Formula  Symmetry  Case  Theory  Remark  E$_{form}$ [eV]
Hf$_{3}$TaSe$_{8}$  P$\bar{3}$m1  neutral Ta-on-Hf antisite defect (site 1 of 2), 36-atom cell, from the pure elements  DFT-LDA  doubtful: it includes the strain energy of another functional's geometry  1.98